First-principles data

With r2SCAN+D3(BJ), we obtain for a sheet of ordered InSe₀.₇₅S₀.₂₅ (remark: doubtful) an ionization potential of 6.36 eV.

Calculations on the Ta₅NbMo₆ (001) surface (Immm, #71) (20.3 Å film) with HSE06 hybrid DFT yield a calculated Eg of 0.00 eV.

With GGA-PBEsol, we obtain for Ag₅AuCu₁₀ (Immm, #71) a D(E) averaged from about 0.4 eV below to about 0.4 eV above EF of 0.281 states/eV per atom and a ΔH_mix relative to Au₃Cu₅ (Cmmm) and Ag₃Cu₅ (Cmmm) of -0.388 meV/atom.

Calculations on MgInBi (Pnma, #62) with r2SCAN meta-GGA yield a lowest zone-center optical phonon frequency (negative if imaginary) of 25.92 cm-1.

With HSE06 hybrid DFT, we obtain for the Mg₆Pt₅Ag (001) surface (P2/m, #10) (20.5 Å film) a calculated Eg of 0.00 eV.

With GGA-PBEsol, we obtain for κ-Co₃AlC (Pm3̄m, #221) a D(E) averaged from about 0.4 eV below to about 0.4 eV above EF of 0.711 states/eV per atom.

Calculations on MgPt₆Al (P4/mmm, #123) with MS-PBEl yield a D(E) averaged from about 0.4 eV below to about 0.4 eV above EF of 0.634 states/eV per atom.

With vdW-DF, we obtain for ScZr₂Zn₃ (P4/mmm, #123) a D(E) averaged from about 0.2 eV below to about 0.2 eV above EF of 0.795 states/eV per atom.

With r2SCAN+rVV10, we obtain for Al substituting for Co in Sc3Co2Pd (P4/mmm) (1 in 8) (remark: doubtful) a total spin magnetic moment of the cell of 3.343 μB.

With rVV10, we obtain for a (0001) film of Ba2NiF6 (about 9 Å thick (on the ordered crystal's own axes)) a magnetization M of 0.22 μ_B/atom.

Calculations on S substituting for N in Zr6NO (R-3) (1 in 4) with HSEsol yield a D(E) averaged from about 0.4 eV below to about 0.4 eV above EF of 0.385 states/eV per atom.

Calculations on ordered InAs₀.₄Sb₀.₆ (R3̄m, #166) with GGA-PBEsol yield a bulk elastic modulus of 61 GPa.

With r2SCAN meta-GGA, we obtain for Nb2Si (I4/mcm) a ΔHf of -0.63 eV atom⁻¹.

With GGA-PBEsol, we obtain for a neutral Oᵢ center in Sc₂Co₃Pt (R3̄m, #166) (24-atom cell) a D(E) averaged from about 0.4 eV below to about 0.4 eV above EF of 0.970 states/eV per atom, a DOS spin polarization near EF of -30.03 %, a total spin magnetic moment of the cell of 9.148 μB and a maximum spin magnetic moment on a single atom of 1.002 μB.

With HISS, we obtain for the Rh₃Al₄ (101̄1) surface (R3̄m, #166) (10.7 Å film) a D(E) averaged from about 0.2 eV below to about 0.2 eV above EF of 0.356 states/eV per atom.

With PBEsol+SOC, we obtain for vanadium incorporated on the silicon sublattice in Si₂N₂O (Cmc2₁, #36) (1 in 16) a total spin magnetic moment of the cell of 1 μB, a maximum spin magnetic moment on a single atom of 0.922 μB and a largest absolute orbital contribution to an atom's magnetic moment of 0.017 μB.

With r2SCAN meta-GGA, we obtain for the Ti₅NbCo₆ (001) surface (Immm, #71) (11.7 Å film) a D(E) averaged from about 0.2 eV below to about 0.2 eV above EF of 1.149 states/eV per atom.

Calculations on the LaFe₂Si (112̄0) surface (R3m, #160) (7.8 Å film) with HSE12s yield a calculated Eg of 0.00 eV.

Calculations on the ordered FeGa₀.₂Al₀.₈ (110) surface (P4/mmm, #123) (8.1 Å film) with HISS yield a magnetization M of 1.27 μ_B/atom.

With HSE06 hybrid DFT, we obtain for the Pt₂Ni₈Ga (110) surface (C2/m, #12) (10.4 Å film) (remark: doubtful: it includes the strain energy of another functional's geometry) a specific surface energy of 1.61 J/m2.

With PET-OMat-S (machine-learned potential), we obtain for the Ni₅Zn₂As (100) surface (I4/mmm, #139) (3.6 Å film) a specific surface energy of 1.54 J/m2.

Calculations on a neutral Fe_{Ru} center in RuFe₂Al₃ (P4/mmm, #123) (24-atom cell) with AM05 yield a D(E) averaged from about 0.4 eV below to about 0.4 eV above EF of 0.921 states/eV per atom, a DOS spin polarization near EF of -52.13 %, a total spin magnetic moment of the cell of 12.6 μB and a maximum spin magnetic moment on a single atom of 1.644 μB.

Calculations on a Pt_{Pd} center in La₂Ir₃PdAl₄ (P4̄m2, #115) (1 in 4) with GGA-PBEsol yield a D(E) averaged from about 0.4 eV below to about 0.4 eV above EF of 0.630 states/eV per atom.

Calculations on CsRbHCl (R3m, #160) with PBEsol+D3(BJ) yield a volume per atom of 31.5 Å³ per atom.